r²SCAN+rVV10 predicts that C9H6N2O5 (P-1) has an electron mass 5° off the c-axis of 3.4 m₀, a CB effective mass me* at 6° from the a* direction of 5.4 m₀ and an effective mass of electrons (5° from the normal to the a–c plane) of 42 m₀. r²SCAN gives beta-K2SO4-type Tl2SeO4 a calculated dE_g^dir/d ln V of 2.37 eV and a modulus of hydrostatic compression of 23.5 GPa. r²SCAN predicts that La2RhGe2 (C2/m, monoclinic) has a bare conduction-electron plasma energy Ep of 2.56 eV, a lowest of the three principal unscreened plasma energies of 1.78 eV, a lowest-energy plasmon of 13.82 eV, a solar absorptance αs (opaque) of 50 %, a visible light transmission (VLT) through a 10 nm film of 32 % and a hyperbolic bandwidth of 0.00 eV. r²SCAN+rVV10 gives Sn4As2P (I-42m, tetragonal) an imaginary dielectric function ε2 (interband only) at 0.5 eV of 23, an imaginary dielectric function ε2 (interband only) at 0.75 eV of 9.9, an imaginary dielectric function ε2 (interband only) at 1 eV of 8.3, an imaginary dielectric function ε2 (interband only) at 1.25 eV of 12, an imaginary dielectric function ε2 (interband only) at 1.5 eV of 24 and an imaginary dielectric function ε2 (interband only) at 2 eV of 18. r²SCAN gives Sc3Ru3SiSb2 (P-62m, hexagonal) a B0 of 143 GPa. r²SCAN gives PbZnIn2O6 (R3, rhombohedral) a valence-band separation Ev1 − Ev2 of 0.00 eV. r²SCAN+rVV10 gives K2LiCu2Cl6 (C2/m, monoclinic) an average volume per atom of 24 Å^3/atom. r²SCAN predicts that NiCuAuZn (F-43m) has a first-neighbor distance r(Cu–Au) of 2.58 angstrom and a first-neighbor distance r(Ni–Zn) of 2.58 angstrom.